Q: What does DFT-r2SCAN give for a dilute Zn solute in ε-Ag3Sn in Pmmn?
A: The Ag-site substitutional solution enthalpy of Zn is 0.18 eV, the enthalpy of solution of Zn substituting for Ag at the solubility limit is 0.29 eV, the relaxation volume of Zn on the Ag site is -1.7 Å³ and the solute–vacancy binding energy of Zn substituting for Ag is 0.07 eV.